Crystal & Space group & System & Method & Remark & Result \\
\hline
monoclinic Ti2ZrGeO8 & #8 & strained +4.5% in shear between [100] and [010] & DFT (LDA) & - & E(ε) − E(0) 2.546 meV/atom; shear stress τ 1.567 GPa \\
rhombohedral B2NP & #160 & biaxially strained by +1% in the (0001) plane & GFN1-xTB (tight binding) & - & E(ε) − E(0) 2.530 meV/atom; ⟨σ_∥⟩ (tension positive) 4.468 GPa \\
monoclinic Co2Fe3 & #12 & biaxially strained by +2% in the (010) plane, cell otherwise fixed & DFT (PBE) & doubtful & E(ε) − E(0) 10.65 meV/atom \\
orthorhombic BC2N & #17 & under uniaxial strain of -1% in the [001] direction & MACE-MPA-0+D3(BJ) (machine-learned potential) & - & E(ε) − E(0) 1.029 meV/atom; uniaxial stress (+ tensile, − compressive) -5.629 GPa \\
InAl3P4 & R3m & +1.5% biaxial strain in the (10-10) plane, other dimensions held & GFN1-xTB (tight binding) & - & E(ε) − E(0) 5.076 meV/atom; ⟨σ_∥⟩ (tension positive) 2.309 GPa \\
tetragonal ordered Sn0.5Ge0.5O & #129 & biaxially strained by +1.6% in the (001) plane & rev-vdW-DF2 & - & E(ε) − E(0) 4.337 meV/atom; ⟨σ_∥⟩ (tension positive) 2.852 GPa \\
Ga2PAs & P3m1 & -0.8% uniaxial strain along [0001] & PET-OMat-S+D3(BJ) (machine-learned potential) & - & E(ε) − E(0) 0.631 meV/atom; uniaxial stress (+ tensile, − compressive) -1.199 GPa \\
wurtzite CuI & - & under uniaxial strain of +0.8% in the [0001] direction & DFT (LDA) & - & E(ε) − E(0) 0.330 meV/atom; uniaxial stress (+ tensile, − compressive) 0.514 GPa \\
Al2PAs & Cm & -0.5% uniaxial strain along [100] & LAK & doubtful: it includes the strain energy of another functional's geometry & E(ε) − E(0) 0.961 meV/atom \\
monoclinic PdCrOSe & #6 & under uniaxial strain of +0.8% in the [001] direction & SevenNet-0 (machine-learned potential) & - & E(ε) − E(0) -1.862 meV/atom; uniaxial stress (+ tensile, − compressive) -3.054 GPa \\
monoclinic CdZnHg3SeTe4 & #8 & biaxially strained by +0.8% in the (010) plane & Stillinger-Weber (force field) & - & E(ε) − E(0) 0.941 meV/atom; ⟨σ_∥⟩ (tension positive) 0.597 GPa \\
BiSbI6 & - & 2D sheet, uniaxial ε = -1% along the shortest lattice translation & DFT (PBE) & - & E(ε) − E(0) 0.232 meV/atom; 2D uniaxial stress σ (positive in tension) -0.102 N/m \\
gamma-Ca2SiO4 & - & biaxially strained by -1% in the (100) plane & rigid-ion Morse (force field) & - & E(ε) − E(0) 1.419 meV/atom; ⟨σ_∥⟩ (tension positive) -1.652 GPa \\
3C-GeC & - & biaxially strained by +3% in the (001) plane, cell otherwise fixed & PET-OMat-S (machine-learned potential) & - & E(ε) − E(0) 24.89 meV/atom; ⟨σ_∥⟩ (tension positive) 10.23 GPa \\
monoclinic Al3B5N8 & #8 & uniaxial ε_[100] = +2%, ε_⊥ = 0 & DFT (r2SCAN) & - & E(ε) − E(0) 4.950 meV/atom; uniaxial stress (+ tensile, − compressive) 10.85 GPa \\
rhombohedral AlGaAsSb & #160 & strained +1.5% in shear between [1-100] and [11-20] & SevenNet-l3i5+D3(BJ) (machine-learned potential) & - & E(ε) − E(0) 0.482 meV/atom; shear stress τ 0.405 GPa \\
orthorhombic SbSBr & #62 & biaxially strained by +1% in the (010) plane & PET-OMAD-S+D3(BJ) (machine-learned potential) & - & E(ε) − E(0) 0.810 meV/atom; ⟨σ_∥⟩ (tension positive) 0.527 GPa \\
rhombohedral GaInPAs & #160 & biaxially strained by +1% in the (0001) plane & DFT (PBE) & - & E(ε) − E(0) 1.924 meV/atom; ⟨σ_∥⟩ (tension positive) 1.274 GPa \\
orthorhombic Mo4W3 & #69 & biaxially strained by +1.6% in the (001) plane, cell otherwise fixed & CHGNet 0.3.0 (machine-learned potential) & - & E(ε) − E(0) 15.86 meV/atom; ⟨σ_∥⟩ (tension positive) 9.458 GPa \\
B20 NiSi & #198 & biaxially strained by +1.2% in the (001) plane & CHGNet 0.3.0 (machine-learned potential) & - & E(ε) − E(0) 1.196 meV/atom; ⟨σ_∥⟩ (tension positive) 1.124 GPa \\
tetragonal CoFeCeGe2 & #119 & biaxially strained by +1% in the (001) plane & PET-OMat-S (machine-learned potential) & - & E(ε) − E(0) 2.180 meV/atom; ⟨σ_∥⟩ (tension positive) 2.081 GPa \\
tetragonal Na3AsS4 & #114 & biaxially strained by +2.4% in the (100) plane & MACE-MPA-0 (machine-learned potential) & - & E(ε) − E(0) 3.600 meV/atom; ⟨σ_∥⟩ (tension positive) 1.014 GPa \\
orthorhombic Cs4PF & #31 & biaxially strained by +4.5% in the (001) plane & MACE-MPA-0 (machine-learned potential) & doubtful: it relaxed to a cell whose proportions differ from the given one's by over 8% & E(ε) − E(0) 16.54 meV/atom; ⟨σ_∥⟩ (tension positive) 1.042 GPa \\
SiO2 & P6422 & +4.5% uniaxial strain along [1-100] & PET-OMat-S (machine-learned potential) & - & E(ε) − E(0) 11.38 meV/atom; uniaxial stress (+ tensile, − compressive) 5.941 GPa \\
trigonal AlGa5N6 & #156 & under uniaxial strain of +0.5% in the [11-20] direction & GFN1-xTB (tight binding) & - & E(ε) − E(0) 0.147 meV/atom; uniaxial stress (+ tensile, − compressive) 0.722 GPa \\
monoclinic In2Cu3ScO6 & #12 & under uniaxial strain of -0.75% in the [100] direction & MACE-MPA-0 (machine-learned potential) & - & E(ε) − E(0) 0.409 meV/atom; uniaxial stress (+ tensile, − compressive) -1.241 GPa \\
Pb2STe & R-3m & +1% biaxial strain in the (11-20) plane, other dimensions held & DFT (PBEsol) & - & E(ε) − E(0) 2.108 meV/atom; ⟨σ_∥⟩ (tension positive) 1.163 GPa \\
delta-MoN & #186 & biaxially strained by -1% in the (0001) plane & MACE-MPA-0 (machine-learned potential) & doubtful & E(ε) − E(0) 4.497 meV/atom; ⟨σ_∥⟩ (tension positive) -8.038 GPa \\
WSSe & - & 2D sheet, under an in-plane biaxial strain of -2% & DFT (PBE) & - & E(ε) − E(0) 12.61 meV/atom; avg. in-plane σ_2D (tension > 0) -3.416 N/m \\
tetragonal Pb2SnS3 & #139 & under uniaxial strain of +1.5% in the [001] direction & DFT (LDA) & - & E(ε) − E(0) 2.585 meV/atom; uniaxial stress (+ tensile, − compressive) 2.212 GPa \\
zinc-blende BeSe & #216 & uniaxial ε_[111] = -3.6%, ε_⊥ = 0 & DFT (PBEsol) & - & E(ε) − E(0) 12.88 meV/atom; uniaxial stress (+ tensile, − compressive) -6.598 GPa \\
rhombohedral V2CSi & #166 & biaxially strained by +1.5% in the (0001) plane & SevenNet-l3i5 (machine-learned potential) & - & E(ε) − E(0) 3.302 meV/atom; ⟨σ_∥⟩ (tension positive) 3.058 GPa \\